Crystal	Symmetry	Functional	Shear modulus [GPa]	Young's modulus [GPa]	Poisson ratio	Density [g/cm³]	Hydrostatic bulk modulus [GPa]	Universal anisotropy index	observed
β-copper pyrophosphate	No. 12	r²SCAN	49.4	128	0.29	4.12	82.7	3.9	Cu2P2O7 (C2/c): density = 4.15 g/cm³